Computed values

free-standing (001) slab of polar orthorhombic (Pca21) ZrO2 with 3 cation layers, polar axis c, with 1 × (OH⁻ added on the positive face and H⁺ added on the negative face) per 27 Å² cell
functional: PBEsol on r2SCAN+rVV10 geometries
remark: not checked against measurements; the bare film is only metastable
H2O adsorption energy per pair of charges placed on the faces, relative to the clean slab (negative if exothermic): -3.106 eV

free-standing (001) slab of polar orthorhombic (Pca21) Hf0.5Zr0.5O2 with 6 cation layers, polar axis c, Hf and Zr in alternate planes, 1×2 cell, with 2 × (OH⁻ added on the positive face and H⁺ added on the negative face) per 53 Å² cell
functional: r2SCAN+rVV10
remark: not checked against measurements; rough, as the bare film leaves this phase
H2O adsorption energy per pair of charges placed on the faces, relative to the clean slab (negative if exothermic): -1.301 eV

free-standing (101) slab of polar orthorhombic (Pca21) HfO2 with 8 cation layers, polar axis c, with 1 × (O replaced by N on the positive face and O replaced by F on the negative face) per 36 Å² cell
functional: r2SCAN on r2SCAN+rVV10 geometries
remark: not checked against measurements; the bare film is only metastable
energy change from the bare film (per pair of charges put on the faces, taking up HF and NH3 and giving off H2O, negative if favorable): -0.461 eV